With HSE06 hybrid DFT, we obtain for ThCdAsN [R-3m] a calculated smallest direct band-gap energy Eg,dir of 1.25 eV, a calculated band gap with SOC of 0.96 eV and a calculated minimum direct band gap with spin-orbit coupling of 1.14 eV.
Calculations on InTi3S6 (indium titanium sulfide) [R-3] with r2SCAN meta-GGA yield a mean net atomic charge of In from Bader analysis of 0.82 e, a mean net atomic charge of Ti from Bader analysis of 1.82 e and a mean net atomic charge of S from Bader analysis of -1.05 e.
With r2SCAN+rVV10, we obtain for ZnC4N2F18As2 [P2_1/c] a hole effective mass along [001] of 11 m_e and a b-axis hole effective mass of 18 m_e.
With r2SCAN meta-GGA, we obtain for Sc2Hf2N3 (scandium hafnium nitride) [C2/m] a Drude plasma frequency of 3.04 eV, a Fermi velocity vF (rms) of 3.81 ×10⁵ m/s, a resistivity–mean free path product (ρλ) of 21.5 ×10⁻¹⁶ Ω m², a lowest Drude plasma frequency of 2.93 eV, a largest intraband plasma frequency of 3.21 eV and a figure of merit ρλ along the optimal transport axis of 20.9 ×10⁻¹⁶ Ω m².
Calculations on IrZnAsO6 [P-31c] with r2SCAN meta-GGA yield a per-atom electron population of the occupied Zn(3d) states of 9.9, a Zn 3d-band center vs. EF (occupied states) of -5.39 eV, a per-atom electron population of the occupied Ir(5d) states of 6.4, an Ir 5d-band center vs. EF (occupied states) of -4.24 eV, a per-atom electron population of the occupied As(4s) states of 0.7 and an As 4s-band center vs. EF (occupied states) of -10.27 eV.
Calculations on NH4FrF2 [Pnma] with r2SCAN meta-GGA yield a per-atom electron population of the occupied N(2p) states of 4.3, a band center ε_2p − E_VBM of occupied N states of -5.32 eV, a per-atom electron population of the occupied H(1s) states of 0.4, a band center ε_1s − E_VBM of occupied H states of -5.64 eV, a per-atom electron population of the occupied F(2p) states of 5.8 and a band center ε_2p − E_VBM of occupied F states of -0.50 eV.
Calculations on Y2Ni3IrAs4 [P-4m2] with r2SCAN meta-GGA yield a mean net atomic charge of Y from Bader analysis of 1.77 e, a mean net atomic charge of Ni from Bader analysis of -0.18 e, a mean net atomic charge of Ir from Bader analysis of -0.90 e and a mean net atomic charge of As from Bader analysis of -0.53 e.
Calculations on CrMnInC (chromium manganese indium carbide) [P-3m1] with r2SCAN meta-GGA yield an average Bader volume per Cr atom of 10.4 Å3, an average Bader volume per Mn atom of 10.7 Å3, an average Bader volume per In atom of 21.7 Å3 and an average Bader volume per C atom of 10.7 Å3.
Calculations on Al2PtBr4Cl4 [C2/m] with r2SCAN+rVV10 yield a hole effective mass along a of 2.8 m_e and a b-axis hole effective mass of 8.9 m_e.
Calculations on Rb4O2Br3 [C2/c] with HSE06 hybrid DFT yield a calculated band gap Eg of 2.81 eV.
With r2SCAN meta-GGA, we obtain for CaRh2Si2 (calcium rhodium silicide) [I4/mmm] a density of electronic states at εF of 0.28 per eV per atom.
Calculations on LuInI6 (lutetium indium iodide) [C2] with r2SCAN+rVV10 shifted to the HSE06 gap yield a refractive index at 589 nm for light polarized nearly perpendicular to the ab plane of 2.31, an index of refraction at 589 nm along a principal axis tilted 3° from a of 2.42 and an index of refraction along b at a wavelength of 589 nm of 2.42.
Calculations on U4PSe3 [P2/m] with r2SCAN meta-GGA yield a net magnetic moment μ of 0.00 Bohr magnetons per atom.
Calculations on LiInPaBr6 (lithium indium protactinium bromide) [P-31c] with r2SCAN+rVV10 yield a net magnetic moment μ of 0.11 Bohr magnetons per atom.
With r2SCAN meta-GGA, we obtain for the Pd-Pt-Sn compound Pd4Pt5Sn4 [I4/m] a mean net atomic charge of Pd from Bader analysis of -0.25 e, a mean net atomic charge of Pt from Bader analysis of -0.61 e and a mean net atomic charge of Sn from Bader analysis of 1.01 e.
Calculations on Ca2Ni5Zn12 [R-3m] with r2SCAN meta-GGA yield an optical dielectric constant (real part, 633 nm) of -8.4 and an Im(ε) at 633 nm of 17.
With r2SCAN meta-GGA, we obtain for the Y-Sc-Pd compound Y2ScPd [P4/mmm] a volume-normalised absorption cross-section of a small spherical particle in water over 400–700 nm of 27 μm²/μm³ and a volume-normalised absorption cross-section of a small spherical particle in water over 700–1350 nm of 5.7 μm²/μm³.
With r2SCAN+rVV10 shifted to the HSE06 gap, we obtain for LiLuCl4 (lithium lutetium chloride) [P2/c] an index of refraction at 589 nm along a principal axis tilted 31° from a of 1.79, an index of refraction along b at a wavelength of 589 nm of 1.80 and a n (λ = 589 nm, E at 32° to c) of 1.82.
With r2SCAN meta-GGA, we obtain for the 121Sb Mössbauer spectrum of ZrPb4Sb3O13 [R3m] an antimony isomer shift referenced to InSb of 6.88 mm/s, a Mössbauer quadrupole coupling of antimony of 3.35 mm/s, an EFG tensor eigenvalue Vzz for Sb of -7.65 ×10²¹ V/m² and an electric field gradient asymmetry η at the antimony nucleus of 0.25.
With r2SCAN meta-GGA, we obtain for the Rh-Sn compound RhSn4 [Ccce] a volume-normalised absorption cross-section of a small spherical particle in water over 400–700 nm of 9.9 μm²/μm³ and a volume-normalised absorption cross-section of a small spherical particle in water over 700–1350 nm of 4.0 μm²/μm³.
Calculations on NaTlNpF6 (sodium thallium neptunium fluoride) [P-31c] with r2SCAN meta-GGA yield a net magnetic moment μ of 0.00 Bohr magnetons per atom.
Calculations on Ba6Pt2S (barium platinum sulfide) [R-3] with r2SCAN meta-GGA yield a spectral width of the hyperbolic regime of 0.00 eV and a mean interband ε″ (800–2500 nm) of 15.
With r2SCAN+rVV10, we obtain for CaSn3Se4 (calcium tin selenide) [Cmmm] a per-atom electron population of the occupied Sn(5s) states of 1.9, a Sn 5s-band center vs. EF (occupied states) of -6.47 eV, a per-atom electron population of the occupied Sn(5p) states of 1.7, a per-atom electron population of the occupied Se(4p) states of 4.7 and a Se 4p-band center vs. EF (occupied states) of -3.56 eV.
Calculations on the La-Zn-Al compound LaZn2Al5 [Immm] with r2SCAN meta-GGA yield a ρλ figure of merit along the worst transport axis of 13.4 ×10⁻¹⁶ Ω m².